Calculated properties

Task: estimate the transition-state theory on r²SCAN+rVV10 result for one H2O molecule in amorphous GeS2 (at one cell's bottleneck, centred 2.58 Å from the nearest atom of the undisturbed glass, closest contact H to S 2.44 Å) (remark: not checked against measurements; a learned potential made the glass; may hold only below about 10^3 Pa; what the saddle joins is unconfirmed; the barrier is only a lower bound for its path; one of the path's saddles is unconfirmed, so the barrier may be too low; a lower path may be missing; uncertain by an order of magnitude or more; a real film may be far more permeable).
Answer: cell-specific log10 permeability (mol/(m s Pa), dilute gas, T = 25 °C) -17.4

Task: estimate the HSE06 ΔSCF on r²SCAN geometries result for a vacancy of O next to interstitial H in HfSiO4 (I41/amd) (charge +1, atom: Hf with 7 O at 2.02 to 2.27 Å and 1 H at 2.31 Å, 2.3 Å from the defect) (remark: such values missed their lab check, which had only other elements; the H fills the vacancy; the frozen core may make Hf's shifts 10 to 20% too large).
Answer: Hf 4f binding energy shift with respect to the pristine bulk 0.56 eV

Task: estimate the DFT-PBEsol result for the band of the O-H stretch of weakly hydrogen-bonded OH bonded to Si (the highest in wavenumber of 3 such; one mode per cell) at the reacting site after the step Hf-O-H* + TiCl4 → Hf-O-TiCl3* + HCl (earlier: HfCl4 binds at O-H and loses Cl as HCl, then H2O replaces the grafted group's Cl with OH, releasing HCl (three times)) on α-cristobalite SiO2(101) with a single-silanol density of 4.9 nm⁻² (in-plane cell area of 1.6 nm²) (remark: not checked against measurements; the product may have lower forms; rough, from few k-points).
Answer: in-plane IR intensity per cell (x + y) 270 km/mol

Q: What does HSE06 + one-dimensional multiphonon theory give for the Ge_Si–Te_Si complex in silicon-I (total magnetic moment 1 μB for q = +1 and 0 μB for q = 0) (remark: depends on the cell's size; from an extrapolated curve; other routes probably dominate; such values missed their lab check badly, and real capture can be far faster)?
A: The σn (direct multiphonon, 300 K, q = +1) is 3.6e-15 cm², the σn (direct multiphonon, 150 K, q = +1) is 3.5e-15 cm², the σn (direct multiphonon, 450 K, q = +1) is 4.3e-15 cm², the direct multiphonon electron capture coefficient at 300 K for the defect in charge state +1 is 7.4e-08 cm³/s and the apparent activation energy for thermally activated electron capture, from σn(T) near 300 K, capture at charge +1 is 0.01 eV.

Task: estimate the DFT-HSE06 result for Mg_Ga near the a-Al2O3/a-InGaZnO4 interface (z = 0.2 Å into a-InGaZnO4 (z = 0 at interface 2), bonding neighbors: 5 O) (remark: one site in one model).
Answer: net spin magnetic moment in charge state 0 1 μB, length of the shortest bond formed by the Mg atom, with O, charge state 0 1.960 Å, q_IAO(Mg), charge state 0 1.68 e and max. Hirshfeld spin per atom (O, q = 0) 0.52 μB

Task: estimate the RPBE//rev-vdW-DF2 result for the reaction AlH(CH3)2* → AlH(CH3)* + CH3* on Al-terminated RuAl(100) precovered with 3.1 (Cp) per nm² (in-plane cell area 1.61 nm²) (remark: no saddle, and the path may rise further).
Answer: proposed-path peak energy vs. separately adsorbed products 0.59 eV

Task: estimate the HSE06+D3(BJ) + transition-state theory with a kT/h prefactor result for an O vacancy near the interface of amorphous SiO2 on monolayer MoS2 (3.2 Å into the amorphous SiO2 from interface 1, total charge 0, reaction: Si-Si + H2O → Si-OH + H-Si) (remark: one path at one site in one model; an end point may not be fully relaxed; may include a change elsewhere in the stack; not checked against measurements).
Answer: zero-point-corrected log10 of the reverse reaction rate in s⁻¹ at 125 °C -18.1 and zero-point-corrected log10 of the reverse reaction rate in s⁻¹ at 400 °C -5.2

Q: What does LAK with a full core hole on r²SCAN geometries give for an O atom (neighbours Ga at 1.88 Å (which has 4 O), Zn at 2.01 Å (4 O), Zn at 2.02 Å (4 O), Zn at 2.14 Å (4 O)) in a-InGaZnO4 at a low density of 5.24 g/cm³ (defect-free, melt-quenched sample 8, broadened by 1 eV, energy scale aligned to the experimental peak of ZnO) (remark: not checked against measurements; a learned potential made the glass)?
A: The maximum cross-section σ_max of the 1st of 2 O K-edge absorption peaks is 1.22 Mb and the peak absorption cross section at the oxygen K edge (2nd peak out of 2) is 0.42 Mb.

Q: What does DFT-r2SCAN give for Fe migration by the interstitial mechanism in theta-Al2O3 (C2/m) (path: the lowest for long-range travel along one line, charge +3) (remark: a rival form or path lies close; not checked against measurements)?
A: The volume of migration, defined as +∂Em/∂p is -1.2 Å³.

Task: estimate the PBEsol (partly with r²SCAN force constants) + T-matrix and Boltzmann transport result for a Sn_C center in 3C-silicon carbide (No. 216) (charge state +2, 2 unpaired electrons, free-carrier scattering neglected) (remark: the same calculation in r2SCAN missed its lab check on dopants that give free carriers; the defect's scattering is probably a little low; leaves out scattering by the defect's spin or reorientation; may not be converged in the phonon mesh; rough, as its electronic state depends on the k-points).
Answer: κL at 300 K with 1 × 10¹⁷ defects/cm³ 478 W/(m K), lattice thermal conductivity (LTC) with 1 × 10^18 defects/cm^3 at T = 300 K 448 W/(m K), lattice thermal conductivity at 300 K for a defect concentration of 1 × 10¹⁹ cm⁻³ 327 W/(m K) and lattice thermal conductivity (LTC) with 1 × 10^20 defects/cm^3 at T = 300 K 139 W/(m K)

Q: What does RPBE at r²SCAN's lattice give for C on N's site next to Y on Al's site in wurtzite AlN (P63mc) (charge +3, C1 symmetry, local vibrational mode: the only one, mainly a stretch of N-C) (remark: the structure may be metastable in r2SCAN)?
A: The ν_harm is 1066 cm⁻¹.

Q: What does r²SCAN-D4/SMD//B3LYP-D4 give for Si-O bond breaking by F⁻(aq) in SiO2 modeled as a Si(OH)2F-OSi(OH)3 cluster (associative attack at 1 molar etchant, with 2 more water molecules included explicitly) (remark: this method missed its lab check)?
A: The G(reactant complex) − G(separated reactants) at 25 °C is -33.2 kJ mol⁻¹, the relative Gibbs energy of TS1 (Si-F formation, 25 °C, separated reactants taken as zero) is -12.5 kJ mol⁻¹, the ΔG(separated reactants → intermediate adduct) at 25 °C is -30.9 kJ mol⁻¹, the Gibbs free energy of TS2 (Si–O bond cleavage) relative to the separated reactants at 25 °C is 27.0 kJ mol⁻¹ and the relative Gibbs energy of the post-reaction complex (25 °C, separated reactants as zero) is -24.4 kJ mol⁻¹.

Task: estimate the harmonic transition-state theory on RPBE//rev-vdW-DF2 result for the elementary step CHCHNCH* + * → CHCHN* + CH* on Al-terminated NiAl(100).
Answer: log10 of the forward rate coefficient in s⁻¹ at 200 °C 6.3, log10 of the forward rate coefficient in s⁻¹ at 300 °C 7.5, log10 of the forward rate coefficient in s⁻¹ at 400 °C 8.3 and common logarithm of the rate constant of the back reaction in s⁻¹ per site, at 300 °C and unit coverages -3.4

Task: estimate the harmonic transition-state theory on optB88-vdW//rev-vdW-DF2 result for the reaction Si3H8* + F* → SiH3SiH2SiH2* + HF* on Si-terminated MnP-type RhSi(011) (axes b < a < c) precovered with 10.1 F per nm² (1.58 nm² cell) (remark: the same calculation in rev-vdW-DF2 missed its lab check on clean surfaces' barriers; the surface itself rearranges; the layer rearranges into a lower form than its reference; the layer has a lower arrangement that the search missed; may include a further rebuilding of the surface; only an estimate, as no saddle converged).
Answer: log10(kf/s⁻¹) at 200 °C, per site at unit coverages -14.5, log10(kf/s⁻¹) at 300 °C, per site at unit coverages -9.4 and log10(kf/s⁻¹) at 400 °C, per site at unit coverages -5.8

Task: estimate the r²SCAN+rVV10 result for the band of the Mo-C stretch of CH3 bonded to Mo and Si (mixed with the skeletal bend at Si bonded to three C and three Mo; symmetric Mo-Si stretch of Si bonded to three C and three Mo; one mode per cell) at the reacting site before the step Cl* + SiMe3* → SiMe3Cl (earlier: SiMe3Cl dissociates at its bond to Cl) on Mo(110) (clean) (in-plane cell area of 1.1 nm²) (remark: not checked against measurements).
Answer: out-of-plane IR intensity per cell 5.2 km/mol

Task: estimate the result of a mean-field microkinetic model on optB88-vdW//rev-vdW-DF2 (worse than guessing on published processes) for thermal ALD of Rh on Rh(211) from [RhCl(PF3)2]2, then N2H4 (doses: 10 Pa for 2 s then 100 Pa for 10 s, with 5 s purges) (remark: this model missed its lab check; every site acts as a step edge in the model; self-limited growth, with solid Rh2P favoured; not yet steady).
Answer: net growth per cycle (GPC) of Rh at 300 °C 2.9 atoms/nm²

Q: What does DFT-HSE06 give for Li on Ga's site next to Zn on Ga's site in wurtzite GaN (P63mc) (net spin 1 μB at charge 0 and 2 μB at charge -1, in a metastable form at charge -1) (remark: such barriers missed their lab check, and real ones can be far lower)?
A: The classical barrier for electron capture at charge state 0 (configuration-coordinate diagram) is 0.10 eV.

Task: estimate the DFT-HSE06 result for the Al_Hf–Cu_i complex in monoclinic hafnium oxide (charge +1, spin 1/2, about C1 symmetry, nucleus: O with 1 Cu at 1.90 Å, 1 Al at 2.13 Å and 2 Hf at 2.18 to 2.25 Å, 1.9 Å from the atom with the most spin).
Answer: p-orbital spin population in the atom's PAW sphere 0.080 electrons

Q: What does DFT-r2SCAN give for the Ge_Zr–La_Zr complex in monoclinic zirconia (No. 14) (lowest-energy configuration for each charge state) (remark: the pair may not be bound; not checked against measurements)?
A: The lowest of the three principal elastic dipole components, charge -3, Fermi level pinned to the VBM (positive = lattice dilation) is 24.9 eV, the median eigenvalue of Pij for q = -3 and EF = Ev (positive = lattice expansion) is 29.6 eV and the highest principal component of the elastic dipole tensor, P_max (charge state -3, Fermi level at the valence band maximum, positive for expansion of the host) is 38.9 eV.

Q: What does optB86b-vdW on r²SCAN geometries give for Cd interstitial migration in Ta5N6 (No. 193) (remark: not checked against measurements; may be a little too low, as the path may rely on the cell's periodic images)?
A: The Em in the (001) plane is 4.40 eV, the upper-bound activation energy for migration in three dimensions is 8.52 eV and the solution energy at the highest saddle point, relative to bulk Cd is 8.68 eV.

Task: estimate the rev-vdW-DF2 on r²SCAN+rVV10 geometries result for the reaction Si-O + CH3OH → Si-OCH3 + H-O of one molecule with one Si-O bond in a-SiO2 with OH:Si = 1:6 (Si36O75H6 cell) (for one representative 1.62 Å Si–O bond, attacked Si coordinated by 4 O, leaving O by 2 Si, Si–O–Si angle 128°) (remark: the same calculation in r2SCAN+rVV10 missed its lab check on reaction energies; the glass is a bond-switching model).
Answer: energy of reaction from the separated gas molecule and glass, negative when energetically favored 0.64 eV

Q: What does optB86b-vdW give for HfSSe/HfS2 heterobilayer (top/bottom) in AbC/BaC stacking, upper layer S-Hf-Se bottom to top (stacking order: bottom → top, anions: uppercase, in-plane lattices: strained to match) (remark: not checked against measurements)?
A: The valence-band maximum (VBM) vs. vacuum above the slab is -5.790 eV and the CB edge position vs. top vacuum level is -5.298 eV.

Task: estimate the rev-vdW-DF2 result for the reaction Mo(C6H6)2* → Mo(cyclo[CCHCHCHCHCH])(C6H6)* + H* on Si-terminated tetragonal MoSi2(112) precovered with 4.8 H per nm² (in-plane cell area 1.65 nm²) (remark: this method missed its lab check on clean surfaces' barriers; the surface itself rearranges; any barrier to entering the layer is left out).
Answer: transition-state energy referenced to the vapour-phase reactant 0.11 eV

Task: estimate the RPBE + harmonic transition-state theory on rescaled r²SCAN geometries and vibrations result for C interstitial migration in palladium silicide (No. 189) (along the slowest direction, in the (001) plane) (remark: not checked against measurements; one saddle of the network is mostly a move of host atoms, with an assumed prefactor; one hop wasn't confirmed by a DFT saddle, so a barrier may be higher).
Answer: log₁₀ D (D in m²/s) at 100 °C -24.3, log₁₀ D (D in m²/s) at 400 °C -16.4, log₁₀ D (D in m²/s) at 800 °C -12.8, diffusion Ea (local Arrhenius slope, 400 °C) 1.31 eV and base-10 logarithm of the Arrhenius prefactor for diffusion in m²/s at 400 °C -6.7